DFT results

Within DFT (r2SCAN), hcp silver in No. 194 is found to have a product of λ and the phonons' mean square energy of 27.1 meV² and a logarithmic mean energy of the phonons that couple in r2SCAN, with any correction for spin-orbit coupling of 11.9 meV. Bi1 C2 Zr3 in No. 194 was studied in Eliashberg theory (on r2SCAN's linear response, with PBEsol's spin-orbit correction), where its product of λ and the phonons' mean square energy equals 353.4 meV² and its logarithmic mean energy of the phonons that couple in r2SCAN, with any correction for spin-orbit coupling equals 15.8 meV. Li1 Pt7 in No. 225 was studied in Eliashberg theory (on r2SCAN's linear response, with PBEsol's spin-orbit correction), where its product of λ and the phonons' mean square energy equals 89 meV² and its logarithmic mean energy of the phonons that couple in r2SCAN, with any correction for spin-orbit coupling equals 12.1 meV. Within DFT (r2SCAN), Cu3 Ti1 Zn1 in No. 63 is found to have a product of λ and the phonons' mean square energy of 69.1 meV² and a logarithmic mean energy of the phonons that couple in r2SCAN of 14.5 meV.